First-principles data

We ran DFT (r2SCAN) on Zn7Ga (Fm-3m) and found that its average Bader volume of Zn is 14.5 Å3 and its average Bader volume of Ga is 16.2 Å3.

We ran DFT (r2SCAN) on Ba$_{8}$Rh$_{2}$Au$_{3}$ (C2/m) and found that its unscreened plasma frequency is 1.83 eV, its rms electron group velocity at E$_{F}$ is 3.06 ×10⁵ m/s, its resistivity–mean free path product (ρλ) is 48.5 ×10⁻¹⁶ Ω m², its smallest principal plasma frequency is 1.60 eV, its highest plasma frequency ω$_{p}$ in any direction is 1.97 eV and its ρ × λ (best axis) is 41.9 ×10⁻¹⁶ Ω m².

We ran r2SCAN + SOC on KNaGe2Cl6 (C2/c) and found that its SOC-induced valence-band spin splitting is 0.00 meV, its valence-band spin-splitting coefficient α is 0.00 eV Å, its spin splitting Δ$_{CB}$ is 0.00 meV and its conduction-band spin-splitting coefficient α is 0.00 eV Å.

When BaSr$_{2}$Zn$_{6}$Al$_{3}$ (P4/mmm) is calculated with DFT (r2SCAN), the shortest Zn–Al distance is 2.59 Å, the NN Zn–Zn separation is 2.63 Å, the shortest Sr–Zn distance is 3.29 Å and the shortest Ba–Al distance is 3.43 Å.

When C$_{12}$H$_{10}$N$_{2}$O$_{5}$Pb (Cc) is calculated with r2SCAN+rVV10, the m$_{h}$* at 2° from [10$\bar{1}$] is 5.9 m0, the m$_{h}$* at 25° from [101] is 13 m0 and the effective mass of holes in the b direction is 15 m0.

When Nb$_{5}$GaAs$_{2}$ (I4/mcm) is calculated with DFT (r2SCAN), the ε′(633 nm) is 1.3 and the optical dielectric constant (imaginary part, 633 nm) is 26.

When layered LiFeO2 (R-3m) is calculated with r2SCAN+U, the energy separation to the next valence band of the same spin is 0.00 eV.

When C12H18 (R-3) is calculated with r2SCAN + SOC, the SOC-induced valence-band spin splitting is 0.00 meV, the valence-band spin-splitting coefficient α is 0.00 eV Å, the spin splitting Δ$_{CB}$ is 0.00 meV and the conduction-band spin-splitting coefficient α is 0.00 eV Å.

When TiV2Te6 (P-1) is calculated with r2SCAN+rVV10 (remark: metallic, and in good metals electrons carry most of the heat), the ratio of bulk modulus to shear modulus is 1.98, the longitudinal elastic wave velocity (v$_{l}$) is 2.85 km/s, the shear wave velocity is 1.57 km/s, the mean sound velocity v$_{m}$ is 1.75 km/s, the Θ$_{D}$ is 173 K and the κ$_{L}$,min is 0.37 W m-1 K-1.

We ran DFT (r2SCAN) on Ni$_{5}$In$_{3}$ (Cmmm) and found that its shortest Ni–In distance is 2.56 Å and its NN Ni–Ni separation is 2.65 Å.

When HfCr4Al (F-43m) is calculated with DFT (r2SCAN), the ⟨μ$_{spin}$(Cr)⟩ including induced moments is 2.53 Bohr magnetons.

When Pt6Zn5Al (Immm) is calculated with DFT (r2SCAN), the unscreened plasma frequency is 6.94 eV, the rms electron group velocity at E$_{F}$ is 12.0 ×10⁵ m/s, the resistivity–mean free path product (ρλ) is 12.6 ×10⁻¹⁶ Ω m², the smallest principal plasma frequency is 5.83 eV, the highest plasma frequency ω$_{p}$ in any direction is 8.57 eV and the ρ × λ (best axis) is 8.30 ×10⁻¹⁶ Ω m².

We ran r2SCAN+rVV10 on Rb6Ba4Cu12Se13 (Im-3) and found that its ratio of bulk modulus to shear modulus is 2.30, its longitudinal elastic wave velocity (v$_{l}$) is 3.32 km/s, its shear wave velocity is 1.74 km/s, its mean sound velocity v$_{m}$ is 1.95 km/s, its Θ$_{D}$ is 198 K and its κ$_{L}$,min is 0.44 W m-1 K-1.

When Sc$_{4}$CoCu$_{2}$Zn (R$\bar{3}$m) is calculated with DFT (r2SCAN), the EFG V$_{zz}$ (Co) is 1.20 ×10²¹ V/m², the η of the EFG at Co is 0.00, the absolute value of eQV_zz/h at the cobalt nucleus is 12.2 MHz, the highest NQR transition frequency for Co is 2.60 MHz, the EFG V$_{zz}$ (Cu) is -0.51 ×10²¹ V/m² and the η of the EFG at Cu is 0.00.

When Ta$_{2}$Ir$_{2}$AlSb (I$\bar{4}$2d) is calculated with DFT (r2SCAN), the avg. Bader charge (Ta) is 1.51 e, the avg. Bader charge (Ir) is -2.53 e, the avg. Bader charge (Al) is 1.93 e and the avg. Bader charge (Sb) is 0.12 e.

When Ba$_{2}$PdIr$_{3}$O$_{12}$ (R$\bar{3}$m) is calculated with DFT (r2SCAN), the ΔE$_{f}$ is -1.31 eV atom⁻¹.